Simulation summary

crystal; case; theory; remark; result
CH3* on Ru(10-15) at an acac precoverage of 1.8 nm⁻²; 1.69 nm² cell, acac: acetylacetonate; RPBE//rev-vdW-DF2; the same calculation in rev-vdW-DF2 missed its lab check on clean surfaces; adsorption energy E_ads (negative = bound) -1.80 eV
H2 adsorbed on Si-terminated tetragonal WSi2(112) precovered with 8.0 Cl per nm²; 1.24 nm² cell; r2SCAN+rVV10//rev-vdW-DF2; "the same calculation in rev-vdW-DF2 missed its lab check on clean surfaces; the surface itself rearranges; the layer has a lower arrangement that the search missed; may include a further rebuilding of the surface"; "adsorption energy E_ads (negative = bound) -0.11 eV; weakening of adsorption relative to the clean surface (positive if weaker) -0.05 eV"
Ru(EtCp)2 adsorbed on Al/Ru-terminated RuAl(110); -; rev-vdW-DF2; this method missed its lab check; "adsorption energy E_ads (negative = bound) -1.30 eV; energy of formation from Ru(s), CH4(g) and H2(g) 12.82 eV"
cyclo[CH(SiI3)CHCHCHCH] adsorbed on Si-terminated Mo5Si3(110); -; optB88-vdW//rev-vdW-DF2; "the same calculation in rev-vdW-DF2 missed its lab check; some starts fell apart, so it may be short-lived"; "adsorption energy E_ads (negative = bound) -1.89 eV; reaction energy of formation from gaseous HI, SiH4, CH4 and H2 1.82 eV"
RhCl3 adsorbed on Cl-precovered Rh(111) with 6.0 Cl atoms per nm²; A = 1.01 nm²; optB88-vdW//rev-vdW-DF2; "the same calculation in rev-vdW-DF2 missed its lab check on clean surfaces; an adsorbed state may be short-lived"; adsorption energy E_ads (negative = bound) -2.92 eV
adsorbed SiH4 on Si-terminated TaSi2(10-12) carrying 15.7 pre-adsorbed F per nm²; A = 1.53 nm²; r2SCAN+rVV10//rev-vdW-DF2; "the same calculation in rev-vdW-DF2 missed its lab check on clean surfaces; the surface itself rearranges; the layer rearranges into a lower form than its reference; an adsorbed state may be short-lived; it may split as it lands; the layer has a lower arrangement that the search missed; the search may have missed a lower arrangement of the layer; may include a further rebuilding of the surface"; adsorption energy E_ads (negative = bound) -0.29 eV
Ta(NMe2)5 adsorbed on bare NiSi(010), in the setting Pnma, whose b is the shortest axis; adsorbed without dissociation, 0.44/nm²; rev-vdW-DF2; "not checked against measurements; the thin slab distorts; the surface is metastable, as it has a lower form; at best metastable, as a reacted form is lower in r2SCAN+rVV10"; adsorption energy (negative if bound) -1.22 eV
SiHCl3 adsorbed on a bare MgO(100) slab; adsorbed without dissociation, 0.71/nm²; r2SCAN+rVV10; "not checked against measurements; a bond of the surface opens"; adsorption energy (negative if bound) -1.49 eV